Computed values

Hf5Si4 (P41212) | r²SCAN | formation energy from the elements -0.84 eV atom⁻¹
Si2(CN2)N2 (Aea2) | HSE | theoretical energy band gap 5.79 eV
SnAl2MgAs4 (I-42m) | HSEsol | low-frequency dielectric constant 10.9
Cd5TeS4 (I-4m2) | r2SCAN+rVV10 | r2SCAN phonon thermal conductivity in the a direction at 300 K from Boltzmann transport theory 3.99 W/(m K) | r2SCAN lattice thermal conductivity κL in the b direction at 300 K from the phonon Boltzmann equation 3.99 W/(m K) | c-axis κ_lat at 300 K from first-principles Boltzmann transport (r²SCAN) 2.46 W/(m K) | Λ at κ_cum/κL = 0.5 (r2SCAN phonon BTE, 300 K) 29.8 nm | isotopically pure average lattice thermal conductivity at 300 K (r2SCAN, BTE) 3.55 W/(m K) | 4ph scattering rate Γ_4ph normalised by the total rate for heat-carrying modes at 300 K (BTE with r2SCAN force constants) 28.9 %
BaN (C2/m) | r²SCAN | line resistivity at 8 nm linewidth and 300 K (square cross-section, r2SCAN with any spin-orbit coupling correction) 53.2 μΩ-cm | electron Drude lifetime τD at T = 300 K from r2SCAN, with spin–orbit correction if any 8.0 fs | ρph(77 K) from Ziman's formula (r2SCAN, with any SOC correction) 12.59 μΩ-cm | ħω_p (r2SCAN, incl. any SOC correction) 2.87 eV | (1/ρ)(dρ/dT) of the phonon-limited resistivity at 300 K in r2SCAN with any SOC correction 0.378 % per K | ratio of the resistivity along the least conductive direction to that along the most conductive 7.58
Nb2O5 (C2) | HSE | κph at 300 K along the most thermally conductive direction, from the BTE at the HSE06 level 4.30 W/(m K)
Be3CdTe4 (P-43m) | Boltzmann equation in r2SCAN | wave-like tunneling fraction of the lattice thermal conductivity at 300 K from the Boltzmann transport equation with r2SCAN 0.97 % | ratio of maximum to minimum directional lattice thermal conductivity at 300 K from the Boltzmann transport equation with the r2SCAN functional 1.00 | lowest directional κL at 300 K (r2SCAN, phonon BTE) 11.05 W/(m K) | r2SCAN BTE mode-averaged phonon linewidth normalized by frequency at 300 K 0.88 % | isotropic average of the lattice thermal conductivity at 300 K at the r2SCAN level 11.0 W/(m K)
TbBi (Pm-3m), (321) surface | r2SCAN+rVV10 | surface energy 0.65 J m⁻²
Li4TeO5(1 -1 0) slab (P-1) | r²SCAN | surface energy 0.76 J m⁻²
Mg2Si (Fm-3m) | r²SCAN | formation energy from the elements -0.20 eV atom⁻¹; vs expt.: formation enthalpy = -63.59 kJ/mol, or -0.2197 eV/atom (cubic)
ScSbTe3 (R3m) | r2SCAN+rVV10 (remark: without LO-TO splitting) | top zone-centre optical mode 240 1/cm
HfH2S (P-3m1), temperature: 300 | Boltzmann equation in r2SCAN+rVV10 | average lattice thermal conductivity at 300 K from the Boltzmann transport equation with r2SCAN 12.98 W/(m K) | lowest directional κL at 300 K (r2SCAN, phonon BTE) 4.55 W/(m K) | ratio of maximum to minimum directional lattice thermal conductivity at 300 K from the Boltzmann transport equation with the r2SCAN functional 3.78 | r2SCAN BTE mode-averaged phonon linewidth normalized by frequency at 300 K 1.52 % | wave-like tunneling fraction of the lattice thermal conductivity at 300 K from the Boltzmann transport equation with r2SCAN 1.01 %